Computed values

HSE06 hybrid DFT run on Li₃LaBi₂ intermetallic, film with its surfaces parallel to the (101̄0) planes, approximately 12 Å thick, with Ag on the outermost Li sites (remark: doubtful: the step to a band edge, which was taken from another method's bands, may not hold here) finished: E_vac − E_VBM = 4.59 eV